First-principles data

Formula & Functional & Result \\
\hline
crystal of SnS grown at anion share 1 and a temperature of 600 °C, with sodium doping of 10^19 per cm³ & our DFT code (r2SCAN) & log10 of the holes per cm³ 20.25; log10 of the compensating charge per cm³ 14.3; log10 of the solubility per cm³ 20.62; supersaturation -0.410 eV \\
4H polytype of SiC containing 10^20.1 Al dopant atoms/cm³ after growth at 1600 °C with anion share 1 & VASP (PBEsol with hybrid band edges) & log10 of the holes per cm³ 17.44; log10 of the compensating charge per cm³ 18.18; supersaturation 0.385 eV \\
crystal of ZnSe grown at anion share 1 and a temperature of 1000 °C, with lithium doping of 10^17.5 per cm³ & VASP (PBEsol with hybrid band edges) & log10 of the holes per cm³ 17.04; supersaturation -0.769 eV \\
beryllium-doped GaAs containing 33 mol% AlAs, with a dopant concentration of 10^17.53 cm⁻³, grown at 600 °C and anion share 0.42 & HSE (33% exact exchange) defect energies in mass action & log10 of the holes per cm³ 17.47; supersaturation -0.401 eV \\
zinc-doped GaAs containing 45 mol% AlAs, with a dopant concentration of 10^19.7 cm⁻³, grown at 900 °C and anion share 0.7 & VASP (PBEsol with hybrid band edges) & log10 of the holes per cm³ 19.61; acceptor level 0.0548 eV; supersaturation -0.0972 eV \\
crystal of SnO grown at anion share 1 and a temperature of 300 °C, with sodium doping of 10^18.8 per cm³ & our DFT code (r2SCAN) & log10 of the holes per cm³ 19.38; acceptor level 0.0606 eV; supersaturation -0.0472 eV \\
sodium-doped ZnTe containing 10 mol% CdTe, with a dopant concentration of 10^19.3 cm⁻³, grown at 1000 °C and anion share 0.2 & VASP (PBEsol with hybrid band edges) & log10 of the holes per cm³ 16.45; log10 of the compensating charge per cm³ 18.78; log10 of the solubility per cm³ 19.22; supersaturation 0.0150 eV \\
ZnTe, doped with 10^19.87 cm⁻³ P and 10^19.5 cm⁻³ S, grown at 1000 °C with anion share 0.3 & our DFT code (r2SCAN) & log10 of the holes per cm³ 19.87; log10 of the compensating charge per cm³ 15; log10 of the solubility per cm³ 20.36; supersaturation -0.283 eV \\